Simulation summary

FeGaHfPd [F-43m, cubic] was studied in PBEsol (remark: not the ground state), where its density of states within about 0.2 eV of the Fermi level equals 0.471 states/eV per atom, its mean Fermi velocity equals 3.500 10⁵ m/s, its spin polarisation near the Fermi level equals 48.07 %, its shear modulus (Hill average) equals 47.44 GPa, its Young's modulus (Hill average) equals 130.6 GPa and its elastic constant C11 equals 209.6 GPa.
Si4TiWZr2 [Pm, monoclinic] was studied in r2SCAN, where its density of states within about 0.2 eV of the Fermi level equals 0.475 states/eV per atom.
MgBi2O6 [P-31m] was studied in LAK, where its formation energy equals -1.32 eV/atom.
Within LDA, IrNbPb [F-43m, cubic] (remark: doubtful) is found to have a hole mass (harmonic mean over directions) of 0.693 m_e.
Co4TaTi3 [P4/mmm, tetragonal] was studied in optPBE-vdW, where its volume equals 13.4 Å³/atom.
Within PET-OMat-S (machine-learned potential), CN3Ru2V2 [Cmmm, orthorhombic] is found to have a formation energy of -0.03 eV/atom.
Within PBEsol, Na2Li2TiS2O2 [C2/m] is found to have a median energy of the optical transitions of 4.209 eV.
Within PBEsol, AgRh7 [Fm-3m, cubic] is found to have a lowest optical phonon at the zone centre (negative if imaginary) of 97.45 cm⁻¹.
CoCu3 [Cmcm, orthorhombic] (up-up-down-down antiferromagnetic order) was studied in HSE06, where its density of states within about 0.4 eV of the Fermi level equals 0.291 states/eV per atom and its largest spin moment on one atom equals 1.916 μB.
C6H8B2O4 [P-1, triclinic] ((010) biaxial strain, ε_∥ = +2.4%, ε_⊥ = 0) was studied in LDA, where its computed band gap equals 3.37 eV.
N4NbZr4 [I4/m, tetragonal] was studied in LDA, where its density of states within about 0.2 eV of the Fermi level equals 0.361 states/eV per atom.
W3S2 [I4/mmm] was studied in optB88-vdW, where its density of states within about 0.2 eV of the Fermi level equals 0.820 states/eV per atom.